Compound & Symmetry & Case & Functional & Remark & Result \\
\hline
In3 cluster on H-terminated Si(111) (one H per top Si atom) & - & - & r2SCAN+rVV10 & this method missed its lab check; reactions weren't searched for, so a lower one may exist & ΔE (surface-bond-breaking vs lowest-energy intact configuration) -0.85 eV \\
α-germanium selenide & Pnma & interstitial Ta atom (Ta$_\text{i}$) & DD-RSH-CAM & this charge state isn't settled & d$_{min}$(Ta–Se), q = +4 2.53 Å; d$_{min}$(Ta–Se), q = +3 2.37 Å; d$_{min}$(Ta–Se), q = +2 2.44 Å; d$_{min}$(Ta–Se), q = +1 2.46 Å; d$_{min}$(Ta–Se), q = -1 2.48 Å \\
amorphous Ga-Zn oxide (Ga:Zn = 1:5) & - & Zn atom (bonded to 4 O; 3.93 Å from the defect) at an O vacancy holding one H (charge -1; as H on metal; the missing O was bonded to 2 Ga and 1 Zn; nearest metals Ga at 1.7 Å, Zn at 1.8 Å, Ga at 2.5 Å, Zn at 3.1 Å and Zn at 3.3 Å) & r²SCAN & not checked against measurements; a learned potential made the glass; metals trap two of the electrons, and in HSE06 such forms are almost never as stable as charge +1; without the cell's charged background, about 0.2 eV higher per unit of positive charge; with the core hole its sign may differ & initial-state Zn 1s binding energy relative to the average for zinc in the defect-free film -0.28 eV; initial-state chemical shift of the Zn 1s XPS binding energy from the same atom's defect-free value 0.01 eV \\
acid dissociation [Cu(HSO$_4$)(H$_2$O)$_5$]⁺ ⇌ [Cu(SO$_4$)(H$_2$O)$_5$] + H⁺ in water & - & ligand, in any protonation state: sulfate & ωB97M-V/C-PCM//B3LYP-D4 with no outer waters and a literature proton hydration energy & the same calculation in ωB97M-V/SMD missed its lab check & −log K$_a$ at 25 °C -4.2 \\
KTaO$_3$ (perovskite) & - & epitaxial (001) film, -2% in-plane biaxial strain, P4mm symmetry & r2SCAN+rVV10 & not checked against measurements & strain energy E$_{strain}$ relative to the zero-stress cell 82.6 meV per formula unit; mean of the two in-plane principal stresses (tension taken as positive) -10.2 GPa \\
Zn(C2H5)(hfac) adsorbed on Rh(111) & - & hfac: hexafluoroacetylacetonate & rev-vdW-DF2 & - & shortest interfacial Zn–Rh bond, adsorbate Zn to surface Rh 2.67 Å; shortest interfacial O–Rh bond, adsorbate O to surface Rh 2.11 Å; shortest interfacial C–Rh bond, adsorbate C to surface Rh 2.14 Å; d(Zn–C) in the adsorbate 1.98 Å; longest C-C bond length in the adsorbate 1.53 Å; maximum Zn–O bond distance in the adsorbate 2.11 Å \\
bare, unpassivated amorphous InGaZnO$_4$ & - & Ti atom (in C6H18N3Ti; bonded to 3 N, and to O of the surface) of reacted Ti(NMe2)4 (split into C6H18N3Ti (on O and Zn) and C2H6N (on Ga)), θ = 0.86 nm⁻² & r2SCAN ΔSCF on r2SCAN+rVV10 geometries & not checked against measurements; one small patch, and a learned potential made the glass; other products may be lower; less sure, as electrons probably drifted into a level that the hole pulls down; less sure for a transition metal in a compound & core-level Ti 2p3/2 binding-energy shift (relative to Ti bonded to 4 N in gaseous Ti(NMe2)4) 2.06 eV; final-state (screening) part of the Ti 2p3/2 shift (relative to Ti bonded to 4 N in gaseous Ti(NMe2)4) -0.93 eV \\
shorted FeCAP made of (111)-oriented Pca21 Hf$_{0.5}$Zr$_{0.5}$O$_2$ and Ru(0001) electrodes & - & 6 cation planes thick, ordered alloy, hcp Ru strained to fit the film, abrupt single-domain model, polarization counted from cubic fluorite, with 1/2 N added for each outermost cation at its top interface, at the bottom electrode & PBEsol with a finer k-mesh on r2SCAN+rVV10 geometries & the same calculation in r2SCAN+rVV10 missed its lab check; includes any change in the interface's bonding & ferroelectric modulation of the electron barrier height (polarisation away from minus towards the electrode) -0.14 eV \\
2×1 reconstruction of the clean Ge(001) surface & - & reaction P (adatom) + Ge (top layer) → P (top layer) + Ge (adatom) (an adatom's exchange into the top layer), 2.56 nm² slab cell & transition-state theory on rev-vdW-DF2//r2SCAN+rVV10 & not checked against measurements & log10[k(300 °C)/s⁻¹] 8.7; log10[k(400 °C)/s⁻¹] 9.3; log10[k(500 °C)/s⁻¹] 9.7 \\
amorphous In-Ga-Zn oxide (In:Ga:Zn = 3:2:1) & - & O atom (bonded to 2 In and 1 Zn; 3.36 Å from the defect) at interstitial H (charge +1; as a hydroxyl; nearest metals Ga at 2.4 Å, Zn at 2.5 Å, Ga at 3.1 Å, In at 3.2 Å and Zn at 3.7 Å) & HSE06 on r2SCAN geometries & such values missed their lab check; a learned potential made the glass & ¹⁷O quadrupole coupling constant (C_Q) 2.73 MHz \\
reaction Ir(acac)* + O* → Ir(CH3C(O)CC(CH3)O)* + OH* on Ir(111) & - & acac: acetylacetonate & rev-vdW-DF2 & this method puts whole depositions too far uphill & Δ$_r$E for separately adsorbed species 0.07 eV \\
zinc blende Ge$_{0.5}$Si$_{0.5}$ & F$\bar{4}$3m & Si-site Re (Re$_\text{Si}$) & HSE06 & a charge may not be stable & most positive stable charge state 1 e \\